Calculated properties

DFT (r2SCAN) run on intermetallic CoCuAl in P4mm finished: net spin moment = 0.34 μB/atom
r2SCAN+rVV10 run on rubidium sodium chromium oxide RbNaCrO4 in Cmcm finished: net spin moment = 0.00 μB/atom